ordered NbAs₀.₂₅P₀.₇₅ in Pmm2, No. 25 by PET-MAD-S 1.6 (machine-learned potential) -> Hill-averaged shear modulus GH 97.00 GPa, VRH-averaged elastic modulus E 243.8 GPa, ν_VRH 0.257, polycrystalline longitudinal sound velocity 6.582 km s⁻¹, transverse elastic wave velocity in the polycrystal 3.767 km s⁻¹, elastic Debye temperature θD 490.6 K